First-principles data

| compound | space group | system | method | remark | net moment [μB/atom] |
|---|---|---|---|---|---|
| Au1 Fe1 Pt2 | P4/mmm | (110)-oriented surface, 5.9 Å film | LDA | - | 0.95 |
| Hf5Mn4Ga | P4/mmm | (110) surface, 6.7 Å film | GGA-PBEsol | - | 0.59 |
| Mg3 Rh4 V1 | P4/mmm | (110)-oriented surface, 4.3 Å film | r²SCAN | - | 0.03 |
| Ag1 Ti1 Zr1 | - | (101) thin film, about 10 Å thick, with Au for the outermost Ag | BEEF-vdW | - | 0.14 |
| UCu2As2 | P-3m1 | - | HSE | - | 0.40 |
| TiCo4Ge6 | I-42m | (100) surface, 9.1 Å film | GGA-PBEsol | - | 0.10 |
| S2 Se2 Sn1 V1 | P2/m | 2D slab, 2 layers | MS0 | doubtful: the cells may differ in a second way, such as a distortion that only some of them made, so their differences needn't come from the stated change | 0.14 |
| Nb3VO8 | C2/m | - | HSE | - | 0.17 |
| Al2 Mn1 | Fddd | - | OFR2 | - | 0.33 |
| Li5 O4 Ru1 | C2/m | - | SCAN+rVV10 | - | 0.30 |
| ScTaRuFe | F-43m | (110) surface, 6.6 Å film | r²SCAN | - | 0.37 |
| Co2 Ga1 Y2 | Cmmm | - | GGA-PBEsol | - | 0.10 |
| Fe5Pt3PdNi | P4mm | - | GGA-PBEsol | - | 1.61 |
| cubic Laves phase EuIr2 | - | - | WC | - | 2.09 |
| Fe6 Ni4 Pd3 Pt1 | P1 | - | HSE03 | doubtful: the cells may be in different spin or electronic states, so their differences needn't come from the stated change | 1.68 |
| Fe5 Mn3 | Pmm2 | - | LDA (VWN) | - | 0.00 |
| Cu1 Ni1 | C2/m | (001)-oriented surface, 17.0 Å film | vdW-DF-cx | - | 0.11 |
| Fe1 Ni8 Pt2 | C2/m | (100)-oriented surface, 18.5 Å film | GGA-PBEsol | - | 0.80 |
| Co3 Fe5 | I4/mmm | (100)-oriented surface, 5.9 Å film | HSE | - | 2.60 |
| Co2Al | Cmmm | - | OFR2 | - | 0.76 |
| H6 K2 Mn1 | Fm-3m | (110)-oriented surface, 11.4 Å film | HSE | - | 0.33 |
| Gd2Si2O7 | P21/c | - | GGA-PBEsol | - | 1.27 |
| cubic CrN | - | (001)-oriented surface, 4.1 Å film | GGA-PBEsol | not the ground state; doubtful | 0.65 |
| Co1 Pd1 Pt2 | R-3m | (11-20)-oriented surface, 5.4 Å film | GGA-PBEsol | - | 0.77 |
| FeNi2 | - | (001) film, about 9 Å thick | EV93 | - | 1.39 |
| TaCo6Al5 | Cmmm | (010) surface, 18.3 Å film | BEEF-vdW | - | 0.10 |
| Co1 Fe2 Pt3 | P2/m | (110)-oriented surface, 9.2 Å film | HSE | - | 1.74 |
| N1 Sn1 Ti2 | - | (11-20) thin film, about 8 Å thick (on the ordered crystal's own axes), with Si for the outermost Sn | GGA-PBEsol | - | 0.03 |
| Cl6 Cs2 Mn1 Tl1 | - | (110) thin film, about 8 Å thick (on the ordered crystal's own axes), with F for the outermost Cl | GGA-PBEsol | - | 0.40 |
| Ni2Pd4AgBi | P4/mmm | - | HSE | - | 0.25 |
| Co2 Ir2 Ru1 | P-3m1 | - | r²SCAN | - | 0.76 |
| Mn3Si | R-3m | - | r²SCAN | - | 1.82 |